Computed values

| compound | theory | remark | result |
|---|---|---|---|
| substitutional defect P_Se in an unsupported 2H-MoSe2 sheet one monolayer thick | dielectric-dependent range-separated hybrid r²SCAN | - | stable charge state at midgap Fermi level -1 e; highest accessible stable charge state q 0.00 e; q_min (stable charge states) -1 e |
| substitutional defect Ta_W in an unsupported 2H-WS2 sheet one monolayer thick | HSE06 | - | stable charge state at midgap Fermi level -1 e; highest accessible stable charge state q 0.00 e; q_min (stable charge states) -1 e |
| substitutional defect Al_Se in an unsupported 2H-WSe2 sheet one monolayer thick | dielectric-dependent range-separated hybrid r²SCAN | - | stable charge state at midgap Fermi level 0.00 e; highest accessible stable charge state q 1 e; q_min (stable charge states) -1 e |
| free-standing 1T-PtSe2 monolayer with Rh at the Pt site | dielectric-dependent range-separated hybrid r²SCAN | - | stable charge state at midgap Fermi level -1 e; highest accessible stable charge state q 1 e; q_min (stable charge states) -1 e |
| H_i (intralayer) in free-standing monolayer 2H-MoS2 | r²SCAN+rVV10 | - | stable charge state at midgap Fermi level 1 e |
| substitutional defect Au_Mo in an unsupported 2H-MoTe2 sheet one monolayer thick | HSE06 | - | stable charge state at midgap Fermi level 0.00 e; highest accessible stable charge state q 1 e; q_min (stable charge states) -1 e |
| indium substituting for boron next to an adsorbed hydrogen atom in suspended monolayer h-BN | rev-vdW-DF2 | - | stable charge state at midgap Fermi level -1 e |
| free-standing 1T-SnS2 monolayer with S at the Sn site | r²SCAN+rVV10 | a further charge may be stable | stable charge state at midgap Fermi level 0.00 e |
| O2 on P's site in free-standing monolayer phosphorene | r²SCAN+rVV10 | - | stable charge state at midgap Fermi level 0.00 e |
| free-standing 1T-HfS2 monolayer with Si at the Hf site | HSE06 | - | stable charge state at midgap Fermi level 0.00 e; highest accessible stable charge state q 2 e; q_min (stable charge states) -1 e |
| In_Sn point defect in unsupported puckered 2D SnSe | HSE06 | - | stable charge state at midgap Fermi level -1 e; highest accessible stable charge state q 1 e; q_min (stable charge states) -1 e |